Computed values

r2SCAN+U gives MnMgB2O5 (space group P-1, no. 2) a mean atoms-in-molecules (AIM) basin volume for Mg of 4.7 Å3, a mean atoms-in-molecules (AIM) basin volume for Mn of 10.2 Å3, a mean atoms-in-molecules (AIM) basin volume for B of 1.5 Å3 and a mean atoms-in-molecules (AIM) basin volume for O of 14.3 Å3. r2SCAN predicts that In4Rh5Mg (space group P4/mmm, no. 123) has a mean atoms-in-molecules (AIM) basin volume for Mg of 5.3 Å3, a mean atoms-in-molecules (AIM) basin volume for Rh of 19.3 Å3 and a mean atoms-in-molecules (AIM) basin volume for In of 14.8 Å3. r2SCAN+U gives Ba2Cu(OH)6 (space group P21/c) a mean atoms-in-molecules (AIM) basin volume for Ba of 23.3 Å3, a mean atoms-in-molecules (AIM) basin volume for Cu of 10.7 Å3, a mean atoms-in-molecules (AIM) basin volume for O of 15.4 Å3 and a mean atoms-in-molecules (AIM) basin volume for H of 2.1 Å3. r2SCAN+rVV10 gives stannous sulfate (SnSO4) (space group P-1, no. 2) a mean atoms-in-molecules (AIM) basin volume for Sn of 22.1 Å3, a mean atoms-in-molecules (AIM) basin volume for S of 3.5 Å3 and a mean atoms-in-molecules (AIM) basin volume for O of 15.1 Å3. r2SCAN predicts that Sm-type terbium has a mean atoms-in-molecules (AIM) basin volume for Tb of 32.5 Å3. r2SCAN predicts that Ag6InAl2 (space group C2/c) has a mean atoms-in-molecules (AIM) basin volume for Ag of 19.2 Å3, a mean atoms-in-molecules (AIM) basin volume for In of 18.9 Å3 and a mean atoms-in-molecules (AIM) basin volume for Al of 11.4 Å3. r2SCAN gives ZnAuV (space group Cmcm, no. 63) a mean atoms-in-molecules (AIM) basin volume for V of 11.8 Å3, a mean atoms-in-molecules (AIM) basin volume for Au of 20.7 Å3 and a mean atoms-in-molecules (AIM) basin volume for Zn of 12.8 Å3. r2SCAN predicts that Pt2IrNi (space group Cmmm, no. 65) has a mean atoms-in-molecules (AIM) basin volume for Ni of 10.1 Å3, a mean atoms-in-molecules (AIM) basin volume for Ir of 14.9 Å3 and a mean atoms-in-molecules (AIM) basin volume for Pt of 15.7 Å3. r2SCAN+rVV10 gives Ca5Mg3Cl16 (space group Cm) a mean atoms-in-molecules (AIM) basin volume for Ca of 13.0 Å3, a mean atoms-in-molecules (AIM) basin volume for Mg of 5.6 Å3 and a mean atoms-in-molecules (AIM) basin volume for Cl of 33.5 Å3. r2SCAN+rVV10 predicts that OsBr2Cl8 (space group C2/m) has a mean atoms-in-molecules (AIM) basin volume for Os of 12.8 Å3, a mean atoms-in-molecules (AIM) basin volume for Br of 30.8 Å3 and a mean atoms-in-molecules (AIM) basin volume for Cl of 27.1 Å3. r2SCAN gives ScMgAg2F7 (space group Imm2, no. 44) a mean atoms-in-molecules (AIM) basin volume for Ag of 20.0 Å3, a mean atoms-in-molecules (AIM) basin volume for Mg of 4.4 Å3, a mean atoms-in-molecules (AIM) basin volume for Sc of 8.1 Å3 and a mean atoms-in-molecules (AIM) basin volume for F of 14.1 Å3. r2SCAN predicts that ZnPbF6 (space group R-3, no. 148) has a mean atoms-in-molecules (AIM) basin volume for Pb of 13.0 Å3, a mean atoms-in-molecules (AIM) basin volume for Zn of 8.4 Å3 and a mean atoms-in-molecules (AIM) basin volume for F of 14.9 Å3. r2SCAN gives In9La2Sr (space group P4/mmm, no. 123) a mean atoms-in-molecules (AIM) basin volume for Sr of 19.1 Å3, a mean atoms-in-molecules (AIM) basin volume for La of 23.9 Å3 and a mean atoms-in-molecules (AIM) basin volume for In of 29.0 Å3. r2SCAN+rVV10 gives C24H32Cl2N8O2Pt (space group P-1) a mean atoms-in-molecules (AIM) basin volume for N of 13.7 Å3, a mean atoms-in-molecules (AIM) basin volume for H of 5.9 Å3, a mean atoms-in-molecules (AIM) basin volume for Pt of 22.2 Å3, a mean atoms-in-molecules (AIM) basin volume for C of 9.8 Å3, a mean atoms-in-molecules (AIM) basin volume for O of 13.6 Å3 and a mean atoms-in-molecules (AIM) basin volume for Cl of 33.5 Å3. r2SCAN+rVV10 gives BiSiTe3 (space group P-31m, no. 162) a mean atoms-in-molecules (AIM) basin volume for Bi of 27.0 Å3, a mean atoms-in-molecules (AIM) basin volume for Si of 16.4 Å3 and a mean atoms-in-molecules (AIM) basin volume for Te of 41.6 Å3. r2SCAN gives Au3AgPt (space group C2/c, no. 15) a mean atoms-in-molecules (AIM) basin volume for Pt of 17.7 Å3, a mean atoms-in-molecules (AIM) basin volume for Ag of 14.7 Å3 and a mean atoms-in-molecules (AIM) basin volume for Au of 17.4 Å3.